Computed values

Formula, System, Theory, Remark, Result
NH2/NH-terminated β-Si3N4(0001) (6.0/6.0 per nm²) after swapping 6.0 NH2 per nm² for F, surface area of 1.50 nm² per cell, r2SCAN+rVV10, -, mean net atomic charge (Bader) of added F with 1 Si neighbors -0.88 e; average F-Si distance for added F with 1 bonded Si neighbors 1.594 Å
α-In2Se3 vdW bilayer stacked AcBbA BcCaB with fourfold coordination in the two inner cation planes, "biaxially strained by -1%, stacking written from the bottom layer up, anion sites capitalized", rev-vdW-DF2, "not checked against measurements; a layer's own planes slip at some shifts, so it may keep its form only by symmetry", E_VBM − E_vac (top side) -6.416 eV; conduction-band minimum (CBM) measured from the upper-surface vacuum level -5.952 eV
hcp Zr (20-21)[1-210] symmetric tilt boundary, -, r2SCAN meta-GGA, this method missed its lab check, specific grain boundary energy 0.397 J/m²; interfacial excess volume per unit area -0.04 Å
gas-phase conversion of NbBr5 to Nb(CH3O)Br4 via protonolysis by CH3OH with release of HBr, -, ωB97X-D3(BJ), -, reacting Nb-Br bond length in reactant 1 2.45 Å; Mayer bond index for the Nb-Br bond that reacts in the first reactant 1.16; q_Hirshfeld(Nb) in the first reactant 0.61 e; H–O interatomic distance for the bond undergoing reaction in the second reactant 0.96 Å; Mayer bond order of the reacting H-O bond in the second reactant 0.98